At the PBEsol level, rutile TiO2 with 1 Al for Ti and 1 Ta for Ti in 8 formula units (lowest arrangement found, (001) film at -2% biaxial strain, space group Cm, the ideal rutile cell's axes a ≤ b) (remark: not checked against measurements; the cell is polar, so this may be a frozen ferroelectric's response; undoped rutile TiO2 comes out much too soft; includes local shifts around the defects) shows a formal-charge ionic polarization of 7.2 μC/cm². According to r2SCAN+rVV10, the TaN/ZnO/TaN stack in short circuit ((0001)-oriented wurtzite film, Ta-terminated (111) electrodes) (8 cation planes thick, rock-salt TaN strained to fit the film, single domain, planes counted from the interface that the polarization points away from) (remark: not checked against measurements; an interface reacted) has a DOS(EF) of cation plane 7 of 0.045 per eV per cation and a DOS(EF) of cation plane 8 of 0.16 per eV per cation. At the PBE0-D3(BJ)//ωB97X-D3(BJ) level, gaseous C2F4 (name: tetrafluoroethylene) (remark: not checked against measurements; the ion is at best metastable) shows a VDE (anion) of 1.83 eV. At the ωB97M-V//ωB97X-D3(BJ) level, the gas-phase oxidative addition WCp2 + NH3 → WH(NH2)Cp2 shows an Eckart tunneling correction factor for the highest transition state on the singlet pathway at 100 °C of 4.5, an Eckart tunneling correction factor for the highest transition state on the singlet pathway at 200 °C of 2.4, an Eckart tunneling correction factor for the highest transition state on the singlet pathway at 300 °C of 1.8 and an Eckart tunneling correction factor for the highest transition state on the singlet pathway at 400 °C of 1.5. According to r2SCAN+rVV10, Ca-Si co-doped wurtzite Al0.67Sc0.33N with 8.33% Ca and 8.33% Si on the cation sites (zero external stress, random alloy modelled by one Al24Sc16Si4Ca4N48 SQS) has a mean BEC of Al perpendicular to c of 2.67 e, a mean Born effective charge of aluminum parallel to the c axis of 2.74 e, a mean BEC of Sc perpendicular to c of 2.99 e, a mean Born effective charge of scandium parallel to the c axis of 3.27 e, a mean BEC of Si perpendicular to c of 3.21 e and a mean Born effective charge of silicon parallel to the c axis of 3.34 e. At the HSE06 level, K3Hg11 in Immm (relaxed using the r2SCAN functional, a the shortest axis and c the longest) shows a (ρ₀λ)_a, constant mean free path of 25.1 ×10⁻¹⁶ Ω m², a (ρ₀λ)_b, constant mean free path of 32.0 ×10⁻¹⁶ Ω m², a (ρ₀λ)_c, constant mean free path of 29.8 ×10⁻¹⁶ Ω m² and a ρλ product (constant mean free path, from the direction-averaged conductivity) of 28.7 ×10⁻¹⁶ Ω m². At the HSE06 on r2SCAN geometries level, an O atom (neighbours Zn at 1.88 Å (which has 4 O), Zn at 1.91 Å (4 O), Zn at 1.91 Å (3 O); 3.13 Å from the defect) at an O vacancy (charge +1; the missing O was bonded to 4 Zn; nearest metals Zn at 1.8 Å, Zn at 2.1 Å, Zn at 2.3 Å, Zn at 2.6 Å and Zn at 3.6 Å) in a-InZnO (In:Zn = 1:5) (remark: not checked against measurements; a learned potential made the glass; it may ionize in a larger cell; this form is never the stable one in HSE06) shows a ¹⁷O Fermi contact term of -64.5 MHz, a ¹⁷O hyperfine coupling Axx (smallest-magnitude principal value) of -54.3 MHz, a ¹⁷O HFC tensor principal value of intermediate magnitude of -54.7 MHz and a ¹⁷O hyperfine principal value (largest in magnitude) of -84.4 MHz. According to PBEsol ΔSCF on r2SCAN+rVV10 geometries, a C atom (bonded to 3 H and Al) of intact adsorbed AlMe3 on clean (110) surface of RuAl (coverage 1.00 × 10¹⁴ cm⁻²) (remark: not checked against measurements) has a vacuum-referenced C 1s BE shift (adsorbate-free substrate's work function added) from the vapor-phase AlMe3 value for C with bonds to 3 H and Al of -1.48 eV. At the PBE0-D3(BJ)//ωB97X-D3(BJ) level, gaseous c-C4H3F5 (name: 1,1,2,2,3-pentafluorocyclobutane) (remark: not checked against measurements; the ion is at best metastable) shows an AEA to a markedly elongated anion structure of -0.36 eV and a VDE (pronounced bond lengthening in the anion) of 2.84 eV. At the ωB97M-V//ωB97X-D3(BJ) level, gaseous TaCl5(PH3) (name: pentachloro(phosphine)tantalum) shows a Ta 5d component of the MO hosting the attached electron after geometry relaxation of the anion of 66 %, a Cl 3p component of the MO hosting the attached electron after geometry relaxation of the anion of 24 %, a contribution from outside the free atoms' occupied shells to the extra electron's orbital in the optimised anion of 7 % and a √⟨r²⟩ of the excess-electron orbital at the anion's equilibrium structure of 1.8 Å. According to r2SCAN+rVV10, an N atom (in C8H22MoN4; bonded to 2 C and Mo) of reacted Mo(NMe2)4 (split into C8H22MoN4 (on W) and 2 × H (on W)) on bare (110)-oriented tungsten surface (coverage 0.88 × 10¹⁴ cm⁻²) (remark: other products may be lower) has a length of the N–C bond of 1.44 Å, a length of the N–Mo bond of 2.04 Å and a z − z(top heavy atom of the adsorbate-free surface) of 4.2 Å. According to PBE0-D3(BJ)/SMD//B3LYP-D4 with no outer waters, the aqueous equilibrium [MoF2(OH)2(H2O)2] + HF ⇌ [MoF3(OH)(H2O)2] + H2O (remark: not checked against measurements, and ωB97M-V/SMD's mean absolute error on binding constants is 8.1 log units) has a log K at 25 °C of 6.0. According to HSE06-D3(BJ)//r2SCAN+rVV10, the reaction AlCl3(NH3)* + 3 H* (on O) → Al vacancy holding 3 H + AlCl3(NH3)(g) at a top Al atom (originally bonded to 3 O) on bare α-Al2O3(0001) (1.37 nm² cell) (remark: not checked against measurements; a state may be metastable) has a desorption energy (E_des) of the etch product of 3.12 eV. At the B3LYP-D4/C-PCM level, the sixth intermediate in the aqueous cleavage of the Si-N bond of Si(NHSiH3)2F-NHSiH3 (a cluster model of silicon nitride) by water (helped by H2SO4) (3 further explicit waters, etchant at 1 mol/L, its parts already together, associative path; at this point: adduct) shows a Si–N distance to the leaving group of 1.708 Å, a Si–O bond distance (new bond) of 1.680 Å and an entering group–reaction centre–leaving group bond angle of 127 °. According to r2SCAN+rVV10, a shorted FeCAP made of (001)-oriented Pca21 Hf0.5Zr0.5O2 and Mo(110) electrodes (8 cation planes thick, ordered alloy, bcc Mo strained to fit the film, abrupt single-domain model, polarization counted from cubic fluorite, with 1/2 O removed for each outermost cation at its top interface, polarized away from the top interface, planes counted from the interface that the polarization points away from) (remark: not checked against measurements) has a mean Bader charge per cation in cation plane 1 of 2.28 e, a mean Bader charge per cation in cation plane 2 of 2.67 e, a mean Bader charge per cation in cation plane 3 of 2.67 e, a mean Bader charge per cation in cation plane 4 of 2.67 e, a mean Bader charge per cation in cation plane 5 of 2.67 e and a mean Bader charge per cation in cation plane 6 of 2.67 e. According to rev-vdW-DF2, the reaction Ta(HN(CH3)2)(N(CH3)2)(NH2)* → Ta(N(CH3)2)(NH2)* + HN(CH3)2* on N-terminated ε-TaN(10-11) has a tantalum-nitrogen distance in the activated complex (bond being broken) of 3.11 Å, a rigid-slab imaginary frequency at the first-order saddle point, given as a positive number of 121 1/cm, a net QTAIM charge on the adsorbate in the transition state of 0.69 e and a zero-point energy correction to the forward activation energy of -0.07 eV.